DFT results

With r2SCAN+D3(BJ), we obtain for tetragonal AlIn2ScN4 (space group I-4) an average electron effective mass of 0.33 m_0.